compound & symmetry & case & method & remark & result \\
\hline
thermal ALD of Rh on Rh(100) from Rh(acac)(CO)2, then CH3OH & - & doses: 10 Pa for 2 s then 100 Pa for 10 s, with 5 s purges, acac: acetylacetonate & a mean-field microkinetic model on optB88-vdW//rev-vdW-DF2 (worse than guessing on published processes) & this model missed its lab check; the model has no sink for the precursor's carbon, so any that stays limits growth; saturation is unsure, as dense layers rebuild the surface; no growth of Rh, with solid C favoured; that may be false, as this functional puts deposition too far uphill & net Rh growth per cycle (100 °C) 0.00 atoms/nm²; net Rh growth per cycle (200 °C) 0.00 atoms/nm²; net Rh growth per cycle (300 °C) 0.00 atoms/nm²; net Rh growth per cycle (400 °C) 0.00 atoms/nm² \\
formation of COOH* and H* from HCOOH* on the Ir(111) slab with EtCp preadsorbed at a surface density of 1.2 nm⁻² & - & in-plane cell area 1.61 nm² & rev-vdW-DF2 & not checked against measurements & reaction energy (each species adsorbed separately) -0.73 eV \\
initially unpassivated InP(110) with chlorine adsorbed to an areal density of 10.9 atoms/nm² & - & removal of one surface atom as PCl3(g), surface area of 1.47 nm² per cell & HSE06//r2SCAN+rVV10 & not checked against measurements; a rebuilt layer, which a real surface needn't reach; an upper bound & removal energy (at the easiest site found, with any ligands taken from the surface) 2.03 eV \\
polar orthorhombic HfO2 (space group 29) with cation-site Y at 12.5% and compensating O vacancies on 3.12% of the O sublattice & - & coherent with the (111) plane of the polar phase at -2% biaxial strain, in its own most stable orientation, one SQS supercell (Hf28Y4O62) & r2SCAN+rVV10 & not checked against measurements & shortest edge of the pseudocubic cell 5.045 Å; middle edge of the pseudocubic cell 5.080 Å; longest edge of the pseudocubic cell 5.196 Å \\
gas-phase ion-pair formation e⁻ + Zr(GeH3)(NMe2)3 → Zr(NMe2)3⁺ + GeH3⁻ + e⁻ & - & - & ωB97M-V//ωB97X-D3(BJ) & not checked against measurements & thermochemical threshold energy at 0 K 6.46 eV \\
non-crystalline SiO2 with 1 mol of OH per 6 mol of Si (simulation cell Si36O75H6) & - & reaction Si-O + HBr → Si-Br + H-O of one molecule with one Si-O bond, reaction product at one 1.63 Å bond chosen for a low-energy saddle point, where the attacked Si had 4 O neighbours and the leaving O had 2 Si, its other bond lying at 136° to this one & r2SCAN+rVV10 & the glass is a bond-switching model & distance from the attacked Si to the leaving O 2.25 Å; distance from the attacked Si to the molecule's Br 2.25 Å; distance from the molecule's Br to the transferred H 2.33 Å; distance from the leaving O to the transferred H 0.97 Å \\
Si0.5Ge0.5(100)-(2×1) with one Cl per dimer atom & - & etch step (*Ge)2(*GeCl)SiCl + Cl(g) → (*Ge)(*GeCl)SiCl2 + *Ge• (Cl• breaking the Si-Ge back bond, from the Si side), Si site, starting bonds (Å): Cl 2.04, Ge 2.38, Ge 2.39, Ge 2.46, cell 1.22 nm² & r2SCAN+rVV10 & this method missed its lab check on barriers; a structure isn't fully relaxed; its electronic state is in doubt; one random arrangement of the alloy; semilocal DFT tends to lower or remove radicals' barriers; the saddle may be that of another motion & reverse barrier 1.38 eV \\
tetragonal (P42/nmc) ZrO2 with La on 6.25% of the cation sites and F on 3.12% of the anion sites & - & stress-free, one quasi-random Zr30La2O62F2 cell & r2SCAN+rVV10 & this method missed its lab check & energy relative to the polar Pca21 phase 17.5 meV per formula unit \\
isolated Fe adatom on Cu(110) & - & - & transition-state theory on r2SCAN+rVV10 & this method missed its lab check on barriers; the adatom is metastable, as it's lower once it enters or rearranges the surface & rate per path of hopping in the second easiest direction (25 °C) 1.2e-13 s⁻¹; rate per path of hopping in the second easiest direction (100 °C) 1.7e-08 s⁻¹; rate per path of hopping in the second easiest direction (250 °C) 0.013 s⁻¹; rate per path of hopping in the second easiest direction (400 °C) 24 s⁻¹ \\
GaAlSb2 & P-4m2 & interstitial Ti, an ordered alloy & r2SCAN+rVV10 & - & Bader charge of the Ti atom (defect charge +2) 1.15 e; Bader charge of the Ti atom (defect charge +1) 1.01 e \\
homogeneous gas reaction in which Rh(CH2CHCH2)(CO)2 oxidatively adds Cl2 to afford Rh(CH2CHCH2)Cl2(CO)2 & - & - & ωB97M-V//ωB97X-D3(BJ) & this method missed its lab check on transition metals' reaction enthalpies & reaction enthalpy at 298 K -213.5 kJ/mol; Gibbs energy of reaction at 100 °C and 1 bar -154.1 kJ/mol; Gibbs energy of reaction at 200 °C and 1 bar -138.1 kJ/mol; Gibbs energy of reaction at 300 °C and 1 bar -122.3 kJ/mol; Gibbs energy of reaction at 400 °C and 1 bar -106.7 kJ/mol \\
wurtzite AlN & P63mc & Ga on Al's site next to S on N's site, charge 0, spin 1/2, about Cs symmetry, nucleus: N with 3 Al at 1.85 to 1.89 Å and 1 Ga at 1.96 Å, 1.96 Å from the atom with the most spin, mean of 2 alike & r2SCAN on HSE06 geometries & in a test radical the isotropic part was over 25% off the all-electron value & isotropic ¹⁴N hyperfine coupling a 51.3 MHz; axial ¹⁴N hyperfine coupling b (A∥ = a + 2b) 4.10 MHz \\